Within r2SCAN, Sr3MoTe5 in P-62m is found to have a heat of formation of -1.28 eV/atom.
Within r2SCAN, LaAgMgSe3 in Pnma is found to have a calculated smallest direct gap of 1.49 eV.
Within r2SCAN, ScFe3Co2 in P6/mmm is found to have a crystal density of 6.70 g cm⁻³, a ΔE vs. competing phases of 147 meV per atom, an E_coh per atom of 4.67 eV/atom and a total density of states (TDOS) at EF of 0.56 per eV per atom.
Fe2B3 in Cmcm was studied in r2SCAN, where its magnetic moment per atom equals 0.00 μ_B/atom.
Within r2SCAN, hexagonal MnNiGe is found to have a largest atom-resolved magnetic moment of 3.76 μB, a saturation magnetic polarisation Js of 0.00 T, an absolute spin polarisation at the Fermi level of 0.00 % and a magnetic energy difference ΔE = E_other − EFM (lowest-energy other order) of -17 meV per magnetic atom.
BaYGaTe4 in Pnma was studied in r2SCAN, where its crystal density equals 4.74 g cm⁻³ and its E_coh per atom equals 3.92 eV/atom.
Cr2RuS5 in C2/c was studied in r²SCAN+rVV10, where its largest atom-resolved magnetic moment equals 2.53 μB, its saturation magnetic polarisation Js equals 0.00 T, its absolute spin polarisation at the Fermi level equals 0.00 % and its magnetic energy difference ΔE = E_other − EFM (lowest-energy other order) equals -12 meV per magnetic atom.
Si3S7 in P1 was studied in r²SCAN+rVV10, where its heat of formation equals -0.67 eV/atom.